DFT results

Q: What does r2SCAN meta-GGA give for bromine substituting for oxygen (Br_O) in m-hafnium oxide (on the O site with 3 Hf neighbours at a mean 2.08 Å, net spin 0 μB at charge +1 and 1 μB at charge 0) (remark: from an extrapolated curve; such values missed their lab check)?
A: The relaxation energy (charge 0, from the geometry of charge +1) is 0.57 eV and the Huang Rhys factor (charge 0, from the geometry of charge +1) is 15.

Task: estimate the r2SCAN meta-GGA result for bromine substituting for oxygen (Br_O) in sapphire (alumina) (net spin 0 μB at charge +5 and 1 μB at charge +4) (remark: it has rearranged away from the named sites; one charge is never the lowest (negative U); an unsure charge correction; such values missed their lab check).
Answer: relaxation energy (charge +5, from the geometry of charge +4) 1.72 eV, Huang Rhys factor (charge +5, from the geometry of charge +4) 36, effective phonon energy (charge +5, along the +5/+4 configuration coordinate) 41 meV, relaxation energy (charge +4, from the geometry of charge +5) 2.09 eV, Huang Rhys factor (charge +4, from the geometry of charge +5) 56 and effective phonon energy (charge +4, along the +5/+4 configuration coordinate) 32 meV

Task: estimate the HSE06 hybrid DFT result for the chlorine-antimony pair (Cl_i–Sb_Si) in diamond cubic silicon (net spin 1 μB at charge +1 and 0 μB at charge 0, in a metastable form at charge 0) (remark: one charge is never the lowest (negative U); the pair isn't bound at some charges; such values missed their lab check).
Answer: relaxation energy (charge +1, from the geometry of charge 0) 0.26 eV and relaxation energy (charge 0, from the geometry of charge +1) 0.27 eV

Task: estimate the HSE06 hybrid DFT result for Si on Ga's site next to a vacancy of O in InGaZnO4 (space group P2/m) (with its cations ordered, on the O site with 1 Ga + 3 In neighbours at a mean 2.15 Å, net spin 0 μB at charge +3 and 1 μB at charge +2) (remark: one charge is never the lowest (negative U); the pair isn't bound at some charges; such values missed their lab check).
Answer: relaxation energy (charge +3, from the geometry of charge +2) 0.92 eV, Huang Rhys factor (charge +3, from the geometry of charge +2) 34, effective phonon energy (charge +3, along the +3/+2 configuration coordinate) 22 meV, effective phonon energy (charge +2, along the +3/+2 configuration coordinate) 18 meV and emission width at 0 K (hole capture at charge +2) 0.45 eV

Q: What does HSE06 hybrid DFT give for As on O's site in α-quartz SiO2 (space group P3221) (net spin 0 μB at charge +3 and 1 μB at charge +2) (remark: it has rearranged away from the named sites; an unsure charge correction; a lower state was found; such values missed their lab check)?
A: The relaxation energy (charge +3, from the geometry of charge +2) is 1.66 eV, the Huang Rhys factor (charge +3, from the geometry of charge +2) is 49, the effective phonon energy (charge +3, along the +3/+2 configuration coordinate) is 29 meV, the relaxation energy (charge +2, from the geometry of charge +3) is 2.09 eV, the Huang Rhys factor (charge +2, from the geometry of charge +3) is 96 and the effective phonon energy (charge +2, along the +3/+2 configuration coordinate) is 19 meV.

Task: estimate the HSE06 hybrid DFT result for osmium substituting for silicon (Os_Si) in beta-silicon nitride (net spin 1 μB at charge -1 and 0 μB at charge -2, in a metastable form at charge -1) (remark: one charge is never the lowest (negative U); the spin is unsure; such values missed their lab check).
Answer: relaxation energy (charge -1, from the geometry of charge -2) 0.76 eV, Huang Rhys factor (charge -1, from the geometry of charge -2) 20, effective phonon energy (charge -1, along the -1/-2 configuration coordinate) 29 meV, relaxation energy (charge -2, from the geometry of charge -1) 0.81 eV, Huang Rhys factor (charge -2, from the geometry of charge -1) 22 and effective phonon energy (charge -2, along the -1/-2 configuration coordinate) 30 meV

Task: estimate the HISS result for the vacancy-boron pair (V_Si–B_Ge) in zinc-blende GeSi (an ordered alloy, net spin 0 μB at charge +1 and 1 μB at charge 0) (remark: such values missed their lab check).
Answer: relaxation energy (charge +1, from the geometry of charge 0) 0.17 eV, Huang Rhys factor (charge +1, from the geometry of charge 0) 17, effective phonon energy (charge +1, along the +1/0 configuration coordinate) 10 meV, relaxation energy (charge 0, from the geometry of charge +1) 0.08 eV, Huang Rhys factor (charge 0, from the geometry of charge +1) 8.6 and effective phonon energy (charge 0, along the +1/0 configuration coordinate) 10 meV

Task: estimate the r2SCAN meta-GGA result for beryllium substituting for carbon (Be_C) in 4H-silicon carbide (on the quasi-cubic site of C, net spin 2 μB at charge 0 and 1 μB at charge -1) (remark: the same atoms are lower as another defect; the spin is unsure; such values missed their lab check).
Answer: relaxation energy (charge 0, from the geometry of charge -1) 0.41 eV, Huang Rhys factor (charge 0, from the geometry of charge -1) 7.2, effective phonon energy (charge 0, along the 0/-1 configuration coordinate) 50 meV, relaxation energy (charge -1, from the geometry of charge 0) 0.41 eV, Huang Rhys factor (charge -1, from the geometry of charge 0) 7.1 and effective phonon energy (charge -1, along the 0/-1 configuration coordinate) 49 meV

Task: estimate the HISS result for iridium substituting for gallium (Ir_Ga) in wurtzite gallium nitride (net spin 0 μB at charge +2 and 1 μB at charge +1) (remark: such values missed their lab check).
Answer: relaxation energy (charge +2, from the geometry of charge +1) 0.69 eV, Huang Rhys factor (charge +2, from the geometry of charge +1) 15, effective phonon energy (charge +2, along the +2/+1 configuration coordinate) 42 meV, relaxation energy (charge +1, from the geometry of charge +2) 0.73 eV, Huang Rhys factor (charge +1, from the geometry of charge +2) 15 and effective phonon energy (charge +1, along the +2/+1 configuration coordinate) 43 meV

Q: What does r2SCAN meta-GGA give for a vacancy of In in bixbyite In2O3 (space group Ia-3) (on the In site with 6 O neighbours at a mean 2.18 Å, net spin 1 μB at charge -2 and 0 μB at charge -3, in a metastable form at charge -2) (remark: one charge is never the lowest (negative U); such values missed their lab check)?
A: The relaxation energy (charge -2, from the geometry of charge -3) is 0.35 eV, the Huang Rhys factor (charge -2, from the geometry of charge -3) is 7.5, the effective phonon energy (charge -2, along the -2/-3 configuration coordinate) is 30 meV, the relaxation energy (charge -3, from the geometry of charge -2) is 0.41 eV, the Huang Rhys factor (charge -3, from the geometry of charge -2) is 8.6 and the effective phonon energy (charge -3, along the -2/-3 configuration coordinate) is 34 meV.

Task: estimate the r2SCAN meta-GGA result for chromium substituting for gallium (Cr_Ga) in zinc-blende gallium arsenide (net spin 3 μB at charge 0 and 4 μB at charge -1) (remark: such values missed their lab check).
Answer: relaxation energy (charge 0, from the geometry of charge -1) 0.12 eV, Huang Rhys factor (charge 0, from the geometry of charge -1) 8.7, effective phonon energy (charge 0, along the 0/-1 configuration coordinate) 13 meV, relaxation energy (charge -1, from the geometry of charge 0) 0.12 eV, Huang Rhys factor (charge -1, from the geometry of charge 0) 8.5 and effective phonon energy (charge -1, along the 0/-1 configuration coordinate) 13 meV

Q: What does r²SCAN+rVV10 with HSE06 band edges give for a tantalum interstitial defect (Ta_i) in 2H-molybdenum diselenide (space group P6_3/mmc) (remark: a lower state may be missing; unreliable, as a larger cell changes the relaxation energy greatly)?
A: The relaxation energy (hole capture at charge -1) is 0.19 eV.